Simulation summary

* intermetallic La5Mg4In (P4/mmm): r²SCAN average Bader volume of La 31.4 Å³, average Bader volume of Mg 30.0 Å³, average Bader volume of In 37.8 Å³
* CaYO2(O2) (Cm): r²SCAN average Bader volume of Ca 12.1 Å³, average Bader volume of Y 13.1 Å³, average Bader volume of O 14.6 Å³
* Rb2IrAgH6 (rubidium iridium silver hydride) (P-3m1): r²SCAN average Bader volume of Rb 30.0 Å³, average Bader volume of Ir 18.8 Å³, average Bader volume of Ag 25.4 Å³, average Bader volume of H 10.0 Å³
* Rb2HgZnF6 (rubidium mercury zinc fluoride) (Fm-3m): r²SCAN average Bader volume of Rb 24.2 Å³, average Bader volume of Hg 17.3 Å³, average Bader volume of Zn 8.3 Å³, average Bader volume of F 14.4 Å³